Calculations on the (100) surface of orthorhombic Cd3Zn2S2Te3 (Imm2, No. 44) (8.6 Å thick layer) with PBEsol yield an ionization energy of 5.13 eV. With HSE06, we obtain for a (11-20) film of NbInS2 (about 8 Å thick, with V for the outermost Nb) a calculated band gap E_g of 0.00 eV. With PBEsol, we obtain for Pt substituting for Ir in SrIr2O6 (P-31m) (1 in 6) a density of electronic states g(E) within roughly 0.4 eV on either side of the Fermi level of 0.672 states/eV per atom, a near-E_F spin polarization of -2.38 % and a maximum local spin moment of 0.597 μ_B. With HSE06, we obtain for a Li atom occupying an Al lattice site (Li_Al) in chalcopyrite silver aluminium sulfide (substitution level 1/10) (remark: doubtful: a missing or small moment may come from starting with too little spin, or none) a ΔE_sub of 3.70 eV.